Q: What does LDA+U give for NaLiZnSeS [Cm]?
A: The energy of mixing from NaLiZnSe2 and NaLiZnS2 in the P3m1 structure is 5.986 meV/atom.